First-principles data

| crystal | space group | method | result |
|---|---|---|---|
| orthorhombic vanadium aluminum germanide VAlGe | #43 | r2SCAN | modulus of rigidity (G) 95.2 GPa; E 225 GPa; lateral contraction ratio ν 0.18; mass density 5.74 g/cm3; bulk modulus of elasticity 118 GPa; universal anisotropic index 0.47 |
| SrBe(OH)4 | I41/acd | r2SCAN+SOC | hole-band spin splitting 0.00 meV; valence-band linear Rashba/Dresselhaus spin-splitting coefficient 0.00 eV Å; CB spin splitting 0.00 meV; CB spin-splitting coefficient α 0.00 eV Å |
| Ba2Au2Al | C2/m | r2SCAN | volume 30.6 Å³/atom |
| Th5PSe4 | I4/mmm | r2SCAN+rVV10 | ρλ product along the least favorable axis 14.2 ×10⁻¹⁶ Ω m² |
| LaYB12 | Fm-3m | r2SCAN | interband imaginary permittivity ε″ at 3 eV 6.2; interband imaginary permittivity ε″ at 5 eV 8.3 |
| tetragonal intermetallic MnNi$_8$ | #139 | r2SCAN | unscreened plasma frequency 5.79 eV; v$_F$,rms 4.13 ×10⁵ m/s; bulk resistivity × electron mean free path 8.55 ×10⁻¹⁶ Ω m²; minimum plasma frequency 5.68 eV; ω$_p$,max 5.84 eV; electrical resistivity times electron mean free path (ρ·λ) for transport along the best axis 8.54 ×10⁻¹⁶ Ω m² |
| tetragonal intermetallic Nb$_3$Mn$_2$Fe | #123 | r2SCAN+SOC | spin contribution to the magnetization 0.15 T |
| orthorhombic intermetallic CuAg$_2$Zn | #44 | r2SCAN | Cu 3d partial density of states at the Fermi level per eV per Cu atom 0.077; Ag 4d partial density of states at the Fermi level per eV per Ag atom 0.039; Zn 3d partial density of states at the Fermi level per eV per Zn atom 0.005 |
| rhombohedral intermetallic Mg$_2$Zn$_{16}$Ga | #160 | r2SCAN | perceptual lightness L* 92; a* -1; b* value -1; chroma C* 1 |
| Sc6RhTe2 | P-62m | r2SCAN | electric field gradient (EFG) V$_{zz}$ at rhodium nuclei 13.1 ×10²¹ V/m²; EFG asymmetry parameter η at the Rh site 0.00; electric field gradient (EFG) V$_{zz}$ at tellurium nuclei -8.89 ×10²¹ V/m²; EFG asymmetry parameter η at the Te site 0.00 |
| monoclinic hafnium nickel gold phosphide Hf$_4$NiAuP$_2$ | #6 | r2SCAN | volume 17.2 Å³/atom |
| tetragonal francium silver chloride Fr$_5$AgCl$_4$ | #139 | r2SCAN+rVV10 | formation energy relative to the convex hull 102 meV atom⁻¹; mass density 4.98 g/cm3; formation energy with SOC -1.713 eV/atom |
| tetragonal intermetallic Ta$_4$Nb$_3$Pt | #123 | r2SCAN | density of states at the Fermi level with spin-orbit coupling 0.63 per eV per atom; cohesive energy with SOC 7.04 eV/atom |
| Rb4LaNd3Se8 | R-3m | r2SCAN+rVV10 | formation energy from the elements -2.04 eV/atom |
| orthorhombic intermetallic Ir$_5$PdAl$_6$ | #65 | r2SCAN | interband imaginary permittivity ε″ at 3 eV 11; interband imaginary permittivity ε″ at 5 eV 7.0 |
| triclinic lithium lead uranium chloride Li$_2$PbUCl$_8$ | #2 | r2SCAN+U | calculated smallest direct band-gap energy E$_g$,dir 1.80 eV; calculated fundamental gap including spin–orbit effects 1.68 eV |